Calculations on Ag2BeSiTe4 (space group I-4) with HSE06+D3 yield a ΔH_f of -0.18 eV atom⁻¹.
Calculations on TiNbTc2 (space group Fm-3m) with r2SCAN meta-GGA yield a ΔH_f of -0.52 eV atom⁻¹.
Calculations on TaNi6In (space group P63/mmc) with r2SCAN+rVV10 yield a ΔH_f of -0.18 eV atom⁻¹.
With r2SCAN meta-GGA, we obtain for ZnGa10O16 (space group R3m) a ΔH_f of -2.04 eV atom⁻¹.
With r2SCAN+rVV10, we obtain for LiNbO3-type ZnSnO3 a ΔH_f of -1.82 eV atom⁻¹.
With r2SCAN meta-GGA, we obtain for Th2IrAu (space group R-3m) a ΔH_f of -0.91 eV atom⁻¹.
Calculations on Ba3MgTaNbO9 (space group P3m1) with r2SCAN meta-GGA yield a ΔH_f of -3.26 eV atom⁻¹.
With DFT (PBEsol), we obtain for Cu2In3 (space group P-3m1) a ΔH_f of 0.05 eV atom⁻¹.
With rev-vdW-DF2, we obtain for Ba3Cu3Si2 (space group Cmcm) a ΔH_f of -0.24 eV atom⁻¹.
Calculations on Cs3BP2 (space group C2/c) with r2SCAN meta-GGA yield a ΔH_f of -0.58 eV atom⁻¹.
With r2SCAN+U, we obtain for Mn2Sn3O8 (space group C2/m) a ΔH_f of -1.92 eV atom⁻¹.
With r2SCAN meta-GGA, we obtain for YAgAl2 (space group Cmcm) a ΔH_f of -0.43 eV atom⁻¹.
With r2SCAN meta-GGA, we obtain for ordered Mg0.2Zn0.8S (space group I-4) a ΔH_f of -1.11 eV atom⁻¹.
Calculations on AgCdAlTe3 (space group Cm) with r2SCANh yield a ΔH_f of -0.51 eV atom⁻¹.
Calculations on CuGa2AsS2 (space group I-4m2) with HSE06+D3 yield a ΔH_f of -0.59 eV atom⁻¹.
Calculations on SrCaCoN2 (space group C2/m) with r2SCAN meta-GGA yield a ΔH_f of -0.71 eV atom⁻¹.
Calculations on Ho3CuGeS7 (space group P63) with r2SCAN meta-GGA yield a ΔH_f of -1.67 eV atom⁻¹.
With r2SCAN+U+rVV10, we obtain for Li5Cu2Fe5O12 (space group Imm2) a ΔH_f of -1.73 eV atom⁻¹.
Calculations on SbTe (space group Fm-3m) with r2SCAN+rVV10 yield a ΔH_f of 0.03 eV atom⁻¹.
Calculations on MgZn2(AsO4)2 (space group P21/c) with r2SCAN meta-GGA yield a ΔH_f of -1.77 eV atom⁻¹.
Calculations on Li3Pd4Sn11 (space group Amm2) with r2SCAN meta-GGA yield a ΔH_f of -0.32 eV atom⁻¹.
With DFT (PBEsol), we obtain for Sc5O7 (space group C2/m) a ΔH_f of -3.51 eV atom⁻¹.
Calculations on LiCrP2O7 (space group P21) with r2SCAN+U yield a ΔH_f of -2.54 eV atom⁻¹.
Calculations on ThScSn (space group P63/mmc) with r2SCAN meta-GGA yield a ΔH_f of -0.59 eV atom⁻¹.
With r2SCAN meta-GGA, we obtain for LaMg6Sn2 (space group P4/mmm) a ΔH_f of -0.29 eV atom⁻¹.
With r2SCAN meta-GGA, we obtain for YTa2Ga4 (space group I4/mmm) a ΔH_f of -0.47 eV atom⁻¹.
Calculations on Mg11Mn2O13 (space group Immm) with r2SCAN+U yield a ΔH_f of -2.87 eV atom⁻¹.
With r2SCAN meta-GGA, we obtain for Ag5AuCd4 (space group P-1) a ΔH_f of -0.09 eV atom⁻¹.
Calculations on Li2HfP2 (space group P-3m1) with r2SCAN+rVV10 yield a ΔH_f of -1.06 eV atom⁻¹.
Calculations on CaBiTaO5 (space group P21) with r2SCANh yield a ΔH_f of -2.66 eV atom⁻¹.
Calculations on Mg2Ni2Ta2O9 (space group P-3c1) with r2SCAN+U yield a ΔH_f of -2.67 eV atom⁻¹.
Calculations on Pu2Ir3Ge (space group R-3m) with r2SCAN meta-GGA yield a ΔH_f of -0.77 eV atom⁻¹.